{"formula": "amorphous InGaZnO4 with 6.9 OH per nm²", "case": "O atom (bonded to O, and to O of the surface) of intact adsorbed O3, coverage 0.86 per nm²", "xc": "r2SCAN ΔSCF on r2SCAN+rVV10 geometries", "remark": "not checked against measurements; one small patch, and a learned potential made the glass; the surface is metastable, as it has a lower form; a bond of the surface opens; less sure, as electrons probably drifted into a level that the hole pulls down", "core-level O 1s binding-energy shift (relative to O bonded to O in gaseous O3) [eV]": -2.61, "final-state (screening) part of the O 1s shift (relative to O bonded to O in gaseous O3) [eV]": -2.66}